{"compound": "Ti-doped m-Hf0.5Zr0.5O2 (P21/c), 6.25 cat% Ti", "system": "clamped to the polar phase's (111) plane at 0% biaxial strain, in its own lowest orientation, one quasi-random Hf15Zr15Ti2O64 cell", "method": "r²SCAN+rVV10", "remark": "not checked against measurements; the monoclinic phase is strongly distorted", "shortest cell edge in the pseudocubic setting [Å]": 5.054, "intermediate axis length of the pseudocubic unit cell [Å]": 5.162, "largest of the three pseudocubic cell lengths [Å]": 5.387}
{"compound": "low-density non-crystalline InGaZnO4 (mass density 5.24 g/cm³)", "system": "In atom (bonded to 4 O; 3.17 Å from the defect) at an O vacancy holding one H (charge -1; as H on metal; the missing O was bonded to 1 In, 2 Ga and 1 Zn; nearest metals Zn at 1.6 Å, In at 2.0 Å, Ga at 2.3 Å, In at 3.2 Å and Ga at 3.4 Å)", "method": "r2SCAN", "remark": "such values missed their lab check, which had only other elements; a learned potential made the glass; it may ionize in a larger cell; metals trap two of the electrons, and in HSE06 such forms are almost never as stable as charge +1", "C_Q (e²qQ/h) of ¹¹⁵In [MHz]": 244, "η (EFG)": 0.38}
{"compound": "monoclinic (P21/c) ZrO2 with Mn on 3.12% of the cation sites and compensating vacancies on 1.56% of the O sites", "system": "stress-free, one quasi-random Zr31MnO63 cell", "method": "r²SCAN+rVV10", "ρ [g/cm^3]": 5.754, "effective IR-active phonon frequency [cm⁻¹]": 348}
{"compound": "Al", "space_group": "Fm-3m", "system": "free-standing 0.87 nm diameter [100] nanowire, 15 atoms per repeat", "method": "r2SCAN", "density of states at the Fermi level [states/(eV atom)]": 0.503}
{"compound": "V_O near the a-Al2O3/a-InGaZnO4 interface", "system": "4.3 Å into the amorphous Al2O3 from interface 1, at a site bonded to 4 Al", "method": "HSE06", "remark": "one site in one model", "net spin magnetic moment in charge state 0 [Bohr magnetons]": 0.00, "shortest Al···Al separation across the vacancy, charge state 0 [Å]": 2.77}
{"compound": "a shorted capacitor of polar (Pca21) Hf0.5Zr0.5O2 (001) between Ir(001) electrodes", "system": "8 cation planes thick, ordered alloy, fcc Ir strained to fit the film, abrupt single-domain model, polarization counted from cubic fluorite, planes counted from the interface that the polarization points away from", "method": "r²SCAN+rVV10", "remark": "not checked against measurements; the electrode is strained by up to 7.4%; an electrode reconstructed", "mean net Bader charge on the cations of cation layer 7 [e]": 2.67, "mean net Bader charge on the cations of cation layer 8 [e]": 2.44}
{"compound": "TaF5(g) + 13/2 SiH3Cl(g) → TaSi2(s) + 5/4 SiF4(g) + 13/4 SiH2Cl2(g) + 13/2 H2(g)", "method": "RPBE//rev-vdW-DF2", "remark": "this method missed its lab check, putting depositions too far uphill", "ΔE_rxn (electronic) [eV]": -2.08, "Gibbs free energy of reaction at 200 °C and 1 bar partial pressure of each gas [eV]": -3.61, "Gibbs free energy of reaction at 300 °C and 1 bar partial pressure of each gas [eV]": -3.89, "Gibbs free energy of reaction at 400 °C and 1 bar partial pressure of each gas [eV]": -4.18}
{"compound": "zinc blende SiGe", "system": "silicon self-interstitial, an ordered alloy, net spin 0 μB at charge +2 and 1 μB at charge +1", "method": "DD-r²SCAN", "remark": "it has rearranged away from the named sites; one charge is never the lowest (negative U); one vibration describes it poorly; such values missed their lab check", "electron–phonon coupling strength (Huang–Rhys factor) in charge state +2, from the geometry of charge state +1": 43, "effective mode energy in charge state +2, one-dimensional +2/+1 configuration coordinate [meV]": 21, "electron–phonon coupling strength (Huang–Rhys factor) in charge state +1, from the geometry of charge state +2": 2.5, "effective mode energy in charge state +1, one-dimensional +2/+1 configuration coordinate [meV]": 11}
{"compound": "Si(001) with an overlayer of Al2O3", "system": "O atom (bonded to 1 Si at 1.68 Å and 2 Al at 1.91 to 1.99 Å; 1.8 Å from the defect's centre; 1.2 Å into the amorphous Al2O3 from the interface) at an O vacancy (charge 0; 0.2 Å into the amorphous Al2O3 from the interface) in a stack", "method": "HSE06 ΔSCF", "remark": "atoms' shifts narrowly missed their lab check; one small model of the interface; includes a wider rearrangement of the stack", "O 1s XPS peak shift toward higher binding energy from the average position inside the amorphous Al2O3 before the defect is introduced [eV]": -0.24}
{"compound": "the aqueous cleavage of the Ge-Te bond of GeH2(OH)-TeGeH3 (a cluster model of GeTe) by OH⁻", "system": "3 further explicit waters, etchant at 1 mol/L, direct path with no adduct", "method": "PBE0-D3(BJ)/SMD//B3LYP-D4", "remark": "this method missed its lab check", "Δ‡G at 25 °C (greatest increase from the reactants or any preceding local minimum) [kJ mol⁻¹]": 47.8, "base-10 logarithm of the per-bond Eyring rate in s⁻¹ at 25 °C and an etchant concentration of 1 mol L⁻¹": 4.4}
{"compound": "bare C54-TiSi2(001)", "system": "reaction MoCp2H2 → MoH2(C5H5)* + C5H5* (MoCp2H2 = bis(cyclopentadienyl)dihydridomolybdenum), 1.57 nm² cell, gas at 10 Pa", "method": "transition-state theory on optB88-vdW//r²SCAN+rVV10", "remark": "r2SCAN+rVV10 missed its lab check on sticking probabilities; a higher saddle may lie on the way; other bonds change too; the adsorbed molecule has a nearly broken bond; the slab has a lower form; with estimated vibrations", "common logarithm of the forward reaction rate coefficient (per second, from the adsorbed state) at 250 °C": 4.9}
{"compound": "the gas-phase dissociative ionization e⁻ + AsOI → AsI + O⁺ + 2 e⁻", "method": "B2GP-PLYP-D3(BJ)//ωB97X-D3(BJ)", "remark": "not checked against measurements", "thermochemical threshold E_th(0 K) [eV]": 18.66}
{"compound": "clean GaAs(001) beta2(2x4)", "system": "reaction GaCl3(g) → GaCl2* + Cl* (dissociative adsorption) at the two atoms of one dimer (bare As and bare As), the dimer is a top one, 2.55 nm² cell", "method": "transition-state theory on HSE06-D3(BJ)//r²SCAN+rVV10", "remark": "r2SCAN+rVV10 missed its lab check on barriers", "log10(rate/s⁻¹) per free site from the gas at 1 Torr, 550 °C": -3.2, "log10(rate/s⁻¹) per free site from the gas at 1 Torr, 700 °C": -2.2, "log10[k(400 °C)/s⁻¹], starting from the adsorbed state": -6.2, "log10[k(550 °C)/s⁻¹], starting from the adsorbed state": -2.5, "log10[k(700 °C)/s⁻¹], starting from the adsorbed state": 0.0}
{"compound": "gaseous As(vinyl)2⁺", "system": "singlet, cation of: divinylarsenic", "method": "ωB97X-D3(BJ)", "As Hirshfeld charge [e]": 0.55, "Hirshfeld charge on each vinyl ligand [e]": 0.23}
{"compound": "electron-induced heterolytic cleavage SiHI2 → SiI2⁺ + H⁻ in the gas phase", "method": "CCSD(T)//ωB97X-D3(BJ)", "remark": "not checked against measurements", "thermochemical threshold E_th(0 K) [eV]": 10.06}
{"compound": "WSi2", "space_group": "I4/mmm", "system": "C11b structure, in hydrostatic tension", "method": "PBEsol", "mean stress σ_m in hydrostatic tension at 0.8% mean normal strain [GPa]": 5.25, "mean stress σ_m in hydrostatic tension at 2% mean normal strain [GPa]": 12.1, "mean stress σ_m in hydrostatic tension at 4% mean normal strain [GPa]": 21.0, "mean stress σ_m in hydrostatic tension at 6% mean normal strain [GPa]": 27.4, "mean stress σ_m in hydrostatic tension at 8% mean normal strain [GPa]": 31.7}